Simulation summary

| Compound | System | Theory | Remark | Log10 of the reaction probability per collision from the gas (300 °C, if the layer doesn't block it) |
|---|---|---|---|---|
| the reaction Mo(CH2CHCH2)Cp(CO)2* → Mo(cyclo[CCHCHCHCH])(CH2CHCH2)(CO)2* + H* on Mo(321) precovered with 10.8 O per nm² | 1.67 nm² cell | harmonic transition-state theory on r2SCAN+rVV10//rev-vdW-DF2 | the same calculation in rev-vdW-DF2 missed its lab check on clean surfaces' barriers; the barrier may be far too high, as the path may not begin at the reactant's lowest pose; any barrier to entering the layer is left out; may be too fast, as any rise to the separated fragments isn't counted | -5.0 |
| the reaction (CH3)3CNH2* → CH3C(CH2)(CH3)NH2* + H* on Rh(111) precovered with 3.0 PF3 per nm² | 1.01 nm² cell | harmonic transition-state theory on RPBE//rev-vdW-DF2 | any barrier to entering the layer is left out; may be too fast, as any rise to the separated fragments isn't counted | -13.7 |
| reaction Ru(Me-amd)2(CO)2* → Ru(Me-amd)2(CO)* + CO* on Ru(10-15) precovered with 11.8 H per nm² | 1.69 nm² cell, Me-amd: N,N'-dimethylacetamidinate | harmonic transition-state theory on r2SCAN+rVV10//rev-vdW-DF2 | the same calculation in rev-vdW-DF2 missed its lab check on clean surfaces' barriers; any barrier to entering the layer is left out; DFT didn't follow the whole path; may be too fast, as any rise to the separated fragments isn't counted | 0.0 |
| SiH3N(CH3)2(a) → SiH2N(CH3)2(a) + H(a) on Si-terminated NbSi2(10-12) predosed to a coverage of 5.2 I atoms/nm² | 1.53 nm² cell | harmonic transition-state theory on rev-vdW-DF2 | this method missed its lab check on clean surfaces' barriers; the surface itself rearranges; the layer rearranges into a higher form than its reference, and a lower one may exist; any barrier to entering the layer is left out; no saddle, as the path falls straight to the products; may be too fast, as any rise to the separated fragments isn't counted | -1.0 |